DFT results

orthorhombic MgNb2S4 in Pnnm by DFT-r2SCAN => mean on site force constant (Mg) 89 N/m, mean on site force constant (Nb) 320 N/m, mean on site force constant (S) 181 N/m
tetragonal Cu2InGaS4 in I-4 by DFT-r2SCAN => highest polar longitudinal frequency 365 cm-1
orthorhombic Sr3In2P4 in Pnnm, absolute temperature 300 K by r2SCAN+rVV10 => lattice thermal conductivity within one 100 nm grain (a) 1.4 W/(m K), lattice thermal conductivity within one 100 nm grain (b) 1.4 W/(m K), lattice thermal conductivity within one 100 nm grain (c) 3.1 W/(m K)
SrCa2S3 in P-3m1 by DFT-r2SCAN => rms displacement along one axis at 0 K (Sr) 0.041 Å, rms displacement along one axis at 0 K (Ca) 0.051 Å, rms displacement along one axis at 0 K (S) 0.052 Å